Mg2RuGa3 (space group R-3m), -3% biaxial strain in the (0001) plane, other dimensions held by DFT (PBEsol) → lowest Γ-point phonon frequency excluding acoustic modes (imaginary reported as negative) 49.72 cm⁻¹
Ba2CaSbBr2Cl (space group P4/mmm) by HSE06 hybrid DFT → lowest Γ-point phonon frequency excluding acoustic modes (imaginary reported as negative) -65.74 cm⁻¹
NaAuS2 (space group P4/mbm) by PET-MAD-S 1.6+D3(BJ) (machine-learned potential) → lowest Γ-point phonon frequency excluding acoustic modes (imaginary reported as negative) -25.46 cm⁻¹
CaIn2Te4 (space group I4/m) by PET-OMAD-S (machine-learned potential) → lowest Γ-point phonon frequency excluding acoustic modes (imaginary reported as negative) -31.19 cm⁻¹